With r2SCAN meta-GGA, we obtain for Y2Al in I4/mcm (on the lattice of Y2Ga) a computed band gap of 0.00 eV. With HSE06 hybrid DFT, we obtain for ordered Cs₀.₅Rb₁.₅S in P4̄m2, No. 115 (at the lattice parameters of CsRb₃Se₂) a computed band gap of 2.58 eV. Calculations on Cs₂POF₅ in I4mm, No. 107 with HSE06 hybrid DFT yield a computed band gap of 6.35 eV. Calculations on TiNb₂CN₂ in P3m1, No. 156 with HSE06 hybrid DFT yield a computed band gap of 0.00 eV.